DFT results

With r2SCAN+rVV10, we obtain for initially adsorbate-free monoclinic HfO2(001) (restructured, HCl uptake of 8.5 molecules nm⁻²) (1.05 nm² supercell) (remark: a rebuilt layer, which a real surface needn't reach) a number of broken back bonds in the cell of 2. Calculations on β-Si3N4(0001) with 6.0 OH per nm² and 6.0 NH per nm², after exchanging 4.0 OH per nm² for Cl (1.50 nm² supercell) with r2SCAN+rVV10 (remark: the starting surface has a lower form) yield a number of broken back bonds in the cell of 0.0. With r2SCAN+rVV10, we obtain for HF/GaAs(110) (4.4 molecules nm⁻² adsorbed on the clean surface) (1.35 nm² supercell) a number of broken back bonds in the cell of 0.0. Calculations on O-covered Pt(111) at a coverage of 5.0 O atoms/nm², starting from the clean surface (0.80 nm² supercell) with r2SCAN+rVV10 (remark: r2SCAN+rVV10's magnetism here may be an artefact) yield a number of broken back bonds in the cell of 0.0. With r2SCAN+rVV10, we obtain for initially bare MgO(100), after adsorbing 17.0 HF per nm² (1.41 nm² cell) (remark: a rebuilt layer, which a real surface needn't reach) a number of broken back bonds in the cell of 53. With r2SCAN+rVV10, we obtain for initially bare TiN(100), after adsorbing 11.2 Cl per nm² (0.71 nm² cell) (remark: a rebuilt layer, which a real surface needn't reach) a number of broken back bonds in the cell of 5. With r2SCAN+rVV10, we obtain for initially bare bixbyite In2O3(111), after replacing 3.4 O per nm² by 2 F each (1.78 nm² cell) (remark: a rebuilt layer, which a real surface needn't reach) a number of broken back bonds in the cell of 1. With r2SCAN+rVV10, we obtain for initially adsorbate-free monoclinic ZrO2(-111) after uptake of 1.5 HCl per nm² (1.33 nm² supercell) a number of broken back bonds in the cell of 0.0. Calculations on N-covered Ni(100) at a coverage of 8.3 N atoms/nm², starting from the clean surface (0.96 nm² supercell) with r2SCAN+rVV10 (remark: its electronic state is in doubt) yield a number of broken back bonds in the cell of 0.0. With r2SCAN+rVV10, we obtain for initially bare GaN(10-10), after adsorbing 4.1 HCl per nm² (0.99 nm² cell) a number of broken back bonds in the cell of 0.0. Calculations on initially bare InP(110), after adsorbing 1.4 F per nm² (1.47 nm² cell) with r2SCAN+rVV10 yield a number of broken back bonds in the cell of 0.0. With r2SCAN+rVV10, we obtain for F-covered Mo(110) at a coverage of 1.2 F atoms/nm², starting from the clean surface (0.84 nm² supercell) a number of broken back bonds in the cell of 0.0. Calculations on a rearranged surface-fluorinated rutile TiO2(110) slab (terminal F_t and bridging F_br) with HF adsorbed at an areal density of 0.9 nm⁻² (1.15 nm² supercell) with r2SCAN+rVV10 (remark: sensitive to the slab's thickness) yield a number of broken back bonds in the cell of 0.0. Calculations on a rearranged configuration of the OH-covered amorphous Al2O3 surface after exchange of 5.4 OH groups per nm² for Br (1.11 nm² supercell) with r2SCAN+rVV10 (remark: a rebuilt layer, which a real surface needn't reach; one patch of a glass that a learned potential made) yield a number of broken back bonds in the cell of 5. Calculations on O-covered Cu(110) at a coverage of 1.4 O atoms/nm², starting from the clean surface (0.72 nm² supercell) with r2SCAN+rVV10 yield a number of broken back bonds in the cell of 0.0. With r2SCAN+rVV10, we obtain for a rearranged hexagonal La2O3(0001) surface, hydroxylated with OH groups, with 2.5 F/nm² substituted one-for-one for OH (1.20 nm² supercell) a number of broken back bonds in the cell of 0.0. Calculations on initially bare cubic TaN(100), after adsorbing 2.6 Cl per nm² (0.77 nm² cell) with r2SCAN+rVV10 (remark: the starting surface has a lower form) yield a number of broken back bonds in the cell of 0.0. Calculations on fluorine-terminated wurtzite ZnO(0001) with 5.6 F/nm² in bridging sites, after HF adsorption at 0.9 molecules/nm² (1.08 nm² supercell) with r2SCAN+rVV10 (remark: a rebuilt layer, which a real surface needn't reach; the polar slab has an unscreened field) yield a number of broken back bonds in the cell of 4. With r2SCAN+rVV10, we obtain for initially clean Si(100)-p(2×2) with buckled dimers after adsorption of 10.2 H atoms per nm² (1.18 nm² supercell) (remark: a rebuilt layer, which a real surface needn't reach) a number of broken back bonds in the cell of 2. With r2SCAN+rVV10, we obtain for fluorinated rutile SnO2(110), with 4.7 terminal F and 4.7 bridging F per nm², after replacing 4.7 O per nm² by 2 F each (1.29 nm² cell) (remark: a rebuilt layer, which a real surface needn't reach; sensitive to the slab's thickness) a number of broken back bonds in the cell of 1. With r2SCAN+rVV10, we obtain for Cl-covered Al(100) at a coverage of 0.8 Cl atoms/nm², starting from the clean surface (1.27 nm² supercell) a number of broken back bonds in the cell of 0.0. Calculations on a rearranged form of fluorinated β-Ga2O3(010), with terminal F and bridging F, after replacing 2.2 O per nm² by 2 F each (1.37 nm² supercell) with r2SCAN+rVV10 (remark: a rebuilt layer, which a real surface needn't reach) yield a number of broken back bonds in the cell of 2. Calculations on initially bare RuAl(110), after adsorbing 8.0 Cl per nm² (1.00 nm² cell) with r2SCAN+rVV10 (remark: r2SCAN+rVV10's magnetism here may be an artefact) yield a number of broken back bonds in the cell of 0.0. Calculations on the chlorine-terminated (100) surface of Si0.5Ge0.5 in the 2×1 reconstruction, each dimer atom singly capped, following adsorption of 0.8 oxygen atoms per square nanometer (1.23 nm² supercell) with r2SCAN+rVV10 (remark: a rebuilt layer, which a real surface needn't reach; one random arrangement of the alloy) yield a number of broken back bonds in the cell of 1. Calculations on I-covered Ag(111) at a coverage of 6.9 I atoms/nm², starting from the clean surface (0.86 nm² supercell) with r2SCAN+rVV10 (remark: a rebuilt layer, which a real surface needn't reach) yield a number of broken back bonds in the cell of 12.